initially bare ZrN(100), after replacing 1.2 N per nm² by 2 O each, 0.84 nm² cell | r2SCAN+rVV10 | number of broken back bonds in the cell 0
I-adsorbed Ge(100) (θ = 9.4 I/nm², clean starting surface: p(2×2), buckled dimers), surface unit cell of 1.28 nm² | r2SCAN+rVV10 (remark: a rebuilt layer, which a real surface needn't reach) | number of broken back bonds in the cell 8
initially bare Ru(10-10), after adsorbing 1.1 I per nm², 0.92 nm² cell | r2SCAN+rVV10 (remark: r2SCAN+rVV10's magnetism here may be an artefact) | number of broken back bonds in the cell 0
silicon (100)-(2×1) with a single bromine on each dimer atom, after 0.8 Br per nm² are replaced by fluorine, surface unit cell of 1.18 nm² | r2SCAN+rVV10 | number of broken back bonds in the cell 0
H-terminated 4H-SiC(000$\bar{1}$) (one H per top C atom) after adsorption of 2.0 H per nm², surface unit cell of 0.98 nm² | r2SCAN+rVV10 (remark: a rebuilt layer, which a real surface needn't reach; on the hexagonally stacked one of this polytype's two terraces) | number of broken back bonds in the cell 1
rearranged form of bare monoclinic ZrO2(001), after replacing 5.6 O per nm² by S, surface unit cell of 1.07 nm² | r2SCAN+rVV10 (remark: a rebuilt layer, which a real surface needn't reach) | number of broken back bonds in the cell 2
initially bare GaN(10$\bar{1}$0) after substitution of 6.1 N per nm², each by 3 F, surface unit cell of 0.99 nm² | r2SCAN+rVV10 (remark: a rebuilt layer, which a real surface needn't reach) | number of broken back bonds in the cell 1
(001) surface of anatase TiO$_2$, initially clean, following adsorption of 5.5 HF nm⁻², surface unit cell of 1.28 nm² | r2SCAN+rVV10 (remark: a rebuilt layer, which a real surface needn't reach; the starting surface has a lower form) | number of broken back bonds in the cell 5
initially bare α-Al2O3(1-102), after replacing 1.6 O per nm² by 2 F each, 1.22 nm² cell | r2SCAN+rVV10 (remark: a rebuilt layer, which a real surface needn't reach) | number of broken back bonds in the cell 2
oxygen-modified NiSi(010) (initially bare, 28.3 adsorbed O/nm², Pnma indexing with b as the smallest lattice constant), surface unit cell of 1.13 nm² | r2SCAN+rVV10 (remark: a rebuilt layer, which a real surface needn't reach; r2SCAN+rVV10's magnetism here may be an artefact; the starting surface has a lower form) | number of broken back bonds in the cell 101
(10$\bar{1}$0)-oriented wurtzite ZnO with H adsorbed on its bare surface to an areal density of 11.9 nm⁻², surface unit cell of 1.34 nm² | r2SCAN+rVV10 (remark: a rebuilt layer, which a real surface needn't reach) | number of broken back bonds in the cell 13
initially bare Cu$_2$O(111) after substitution of 0.8 O per nm², each by 2 Cl, surface unit cell of 1.24 nm² | r2SCAN+rVV10 (remark: a rebuilt layer, which a real surface needn't reach; its electronic state is in doubt) | number of broken back bonds in the cell 12
diamond(100)(2×1) + 15.8 Cl/nm², adsorbed on the bare symmetric-dimer surface, surface unit cell of 1.01 nm² | r2SCAN+rVV10 (remark: a rebuilt layer, which a real surface needn't reach; r2SCAN+rVV10's magnetism here may be an artefact) | number of broken back bonds in the cell 32
a-Si$_3$N$_4$ with F and NH in a rearranged structure, after HF adsorption at 3.4 per nm², surface unit cell of 1.16 nm² | r2SCAN+rVV10 (remark: a rebuilt layer, which a real surface needn't reach; one patch of a glass that a learned potential made) | number of broken back bonds in the cell 9
bare Ir(100) following bromine adsorption, 3.4 × 10¹⁴ cm⁻² Br added, surface unit cell of 1.18 nm² | r2SCAN+rVV10 | number of broken back bonds in the cell 0